Simulation summary

| formula | symmetry | case | theory | remark | result |
|---|---|---|---|---|---|
| cubic RuAl | Pm-3m | interstitial O atom (O(i)) | r²SCAN | - | ΔV_rel, 216-site supercell 8.1 Å3; shortest defect–Al distance 1.81 angstrom; Bader charge on the O point-defect atom -1.46 e |
| monoclinic Ga2O3 | - | Ga self-interstitial (Ga(i)), ground-state structure at each charge state q | DD-r2SCAN | not checked against measurements | Ω_rel for q = +3 with E_F at the valence-band maximum 16.0 Å3; defect relaxation volume in charge state +3 at E_F = E_CBM 37.6 Å3; formation energy shift per percent of tensile biaxial (001) strain, q = +3, at E_F = E_V -221 meV/%; first derivative of the defect formation energy with respect to tensile strain, [100] uniaxial stress, q = +3, Fermi level pinned at the top of the valence band -77 meV/% |
| cubic Y2O3 | - | F-F pair (FO–FO), ground-state structure at each charge state q | HSE | the pair may not be bound; not checked against measurements | Ω_rel for q = +2 with E_F at the valence-band maximum 3.1 Å3; defect relaxation volume in charge state +2 at E_F = E_CBM 12.3 Å3; biaxial strain coefficient of the defect formation energy ((001) plane, tensile positive), lowest value over all orientations, charge state +2, Fermi energy at the valence-band edge -39 meV/%; upper bound over defect orientations of the formation energy change per unit tensile biaxial strain in the (001) plane, charge +2, Fermi level at VBM -21 meV/%; rate of change of the formation energy with uniaxial-stress tensile strain along [110], q = +2, Fermi energy at the valence band edge, lowest value over orientations -21 meV/%; max. dE_f/dε over orientations (uniaxial stress ∥ [110], tensile ε > 0, q = +2, E_F = E_VBM) -2 meV/% |
| AuAl | P21/m | Au vacancy, site of multiplicity 2 and symmetry m, lowest such form found, cell with β = 92° | r²SCAN | - | ΔV_rel, 96-site supercell -7.2 Å3 |
| hafnon (HfSiO4) | - | Sn at the Hf position (SnHf), ground-state structure at each charge state q | r²SCAN | not checked against measurements | Ω_rel for q = -2 with E_F at the valence-band maximum 18.5 Å3; defect relaxation volume in charge state -2 at E_F = E_CBM 10.6 Å3; formation energy shift per percent of tensile biaxial (001) strain, q = -2, at E_F = E_V -348 meV/%; first derivative of the defect formation energy with respect to tensile strain, [100] uniaxial stress, q = -2, Fermi level pinned at the top of the valence band -165 meV/% |
| m-HfO2 | - | Rh at the Hf position (RhHf), ground-state structure at each charge state q | HSE | not checked against measurements | Ω_rel for q = -1 with E_F at the valence-band maximum -0.3 Å3; defect relaxation volume in charge state -1 at E_F = E_CBM -0.4 Å3; formation energy shift per percent of tensile biaxial (001) strain, q = -1, at E_F = E_V 38 meV/%; first derivative of the defect formation energy with respect to tensile strain, [100] uniaxial stress, q = -1, Fermi level pinned at the top of the valence band -42 meV/% |
| CaF2 | Fm-3m | interstitial F, in its lowest form at each charge | r²SCAN | not checked against measurements | Ω_rel for q = -1 with E_F at the valence-band maximum 8.5 Å3; defect relaxation volume in charge state -1 at E_F = E_CBM -2.3 Å3; formation energy shift per percent of tensile biaxial (001) strain, q = -1, at E_F = E_V -68 meV/%; first derivative of the defect formation energy with respect to tensile strain, [110] uniaxial stress, q = -1, Fermi level pinned at the top of the valence band -18 meV/% |
| β-Si3N4 | P63/m | interstitial O, in its lowest form at each charge | HSE | not checked against measurements | Ω_rel for q = +1 with E_F at the valence-band maximum 10.5 Å3; defect relaxation volume in charge state +1 at E_F = E_CBM 12.7 Å3 |